Calculated properties

| formula | space group | system | method | remark | isotropic ⁹⁵Mo hyperfine coupling a [MHz] | axial ⁹⁵Mo hyperfine coupling b (A∥ = a + 2b) [MHz] |
|---|---|---|---|---|---|---|
| 4H-SiC | P63mc, no. 186 | Mo interstitial, 4H polytype, charge +1, spin 1/2, about C3v symmetry, nucleus: Mo with 6 Si at 2.19 to 2.57 Å and 6 C at 2.19 to 2.31 Å, part of the defect and with the most spin | PBEsol on HSE06 geometries | transition-metal guests' couplings missed their lab check; the orbital term is left out, and may be large | 36.3 | -17.7 |